Simulation summary

| crystal | symmetry | system | theory | remark | result |
|---|---|---|---|---|---|
| bare Cu(111) | - | reaction Hf(NMe2)4 → C8H23HfN4* + H* (by C-H scission; Hf(NMe2)4 = tetrakis(dimethylamido)hafnium) at a full inhibitor layer of HCOOH (bound by HCOOH → CHO2* + ½ H2; 6.7 per nm²), 1.48 nm² cell, gas at 10 Pa | transition-state theory on rev-vdW-DF2//r2SCAN+rVV10 | not checked against measurements; an unconfirmed saddle; the inhibitors move aside, over an unknown barrier; with estimated vibrations | Arrhenius E_a of the reaction from the adsorbed state at 250 °C 0.56 eV; log10[k(250 °C)/s⁻¹] for the adsorbed precursor state reacting 7.7; decadic logarithm of the reverse reaction rate constant, k in s⁻¹, at 250 °C 5.1; log10 of the reactive sticking coefficient at 250 °C -7.8 |
| the aqueous cleavage of the Ge-O bond of GeF3-OSiH3 (a cluster model of SiGe's oxide) by OH⁻ | - | 3 further explicit waters, etchant at 1 mol/L, associative path | ωB97M-V/SMD//B3LYP-D4 | this method missed its lab check; no saddle was found, so a constrained structure stands in for it | ΔE_el(separated reactants → TS1, Ge–O formation + H transfer) -25.1 kJ/mol |
| 4H-carborundum | P63mc, hexagonal | Ag(Si) defect, on the hexagonal site of Si, net spin 3 μB at charge 0 and 2 μB at charge -1 | HISS | the spin is unsure; such barriers missed their lab check, and real ones can be far lower | activation barrier for capture of an electron at charge 0, Marcus model 2.19 eV; hole capture barrier E_b (classical, CCD, initial charge state q = -1) 2.24 eV; Marcus barrier for valence-band hole capture by the -1 charge state 1.93 eV |
| LaPd2Al3 | P6/mmm, hexagonal | r2SCAN structure | PBEsol + Boltzmann transport with a constant mean free path | the same calculation in r2SCAN missed its lab check | ordinary Hall effect (OHE) coefficient in a weak a-axis magnetic field at 295 K (negative for electrons) 0.287 ×10⁻¹⁰ m³/C; low-field ordinary Hall coefficient R_H at 295 K for B ∥ c 1.45 ×10⁻¹⁰ m³/C; orientation-averaged normal Hall coefficient at 295 K (low field, negative for n-type conduction) 0.673 ×10⁻¹⁰ m³/C |
| the gas-phase dissociative electron attachment e⁻ + RhBr3 → RhBr2⁻ + Br | - | - | CCSD(T)//ωB97X-D3(BJ) | not checked against measurements; a ground state's spin is unsure | thermodynamic threshold (T = 0 K) -1.69 eV |
| 2H-MoSe2 | P63/mmc | interstitial Ta | r2SCAN+rVV10 with HSE06 band edges | a lower state may be missing; a charge may not be stable | highest stable charge q 3 e |
| the aqueous oxidation of the Si-H bond of SiH2(SiH3)-H (a cluster model of silicon) by peracetic acid | - | 3 further explicit waters, etchant at 1 mol/L, an alternative to the lowest path found, one-step oxidation | r2SCAN-D4/SMD//B3LYP-D4 | this method missed its lab check | ΔG‡ at 25 °C (maximum rise in G from the reactants or any prior minimum) 83.3 kJ/mol |
| low-density a-InGaZnO4 model with ρ = 5.24 g·cm⁻³ | - | Zn atom (bonded to 4 O; 3.58 Å from the defect) at an O vacancy holding one H (charge +1; as H on metal; the missing O was bonded to 1 Ga and 2 Zn; nearest metals Ga at 1.9 Å, Zn at 2.1 Å, Zn at 2.2 Å, Zn at 3.0 Å and Ga at 3.0 Å) | r2SCAN | such values missed their lab check; a learned potential made the glass; includes a lasting rearrangement of the glass | electric quadrupole interaction constant C_Q(⁶⁷Zn) -14.9 MHz; EFG asymmetry parameter η 0.74 |
| isolated neutral Si–Pt diatomic system | - | lowest electronic state found | scalar-relativistic r2SCAN | - | HOMO energy at 2 Å -5.53 eV |
| H2 on O-precovered Mo(110) (8.0 O/nm²) | - | 1.12 nm² cell | RPBE//rev-vdW-DF2 | the same calculation in rev-vdW-DF2 missed its lab check on clean surfaces; it may split as it lands; it binds differently on the clean surface | E_ads − E_ads(clean surface), positive if weaker 0.22 eV |
| oxygen vacancy near the a-HfO2/a-In2O3 interface | - | 1.6 Å into the amorphous In2O3 from interface 2, at a site bonded to 4 In, Fermi level at the VBM of amorphous In2O3, against O2 molecules | HISS | one site in one model; a nearby site is lower; a lower state of another sort isn't counted; not converged with the cell's size; a lower structure may be missing; not checked against measurements | defect formation energy in charge state +2 -3.26 eV |
| gaseous WClBr3 | - | name: tribromochlorotungsten | PBE0-D3(BJ)//ωB97X-D3(BJ) | the singlet is spin-contaminated, so the true gap is probably about twice this | triplet-to-singlet electronic energy change 0.32 eV |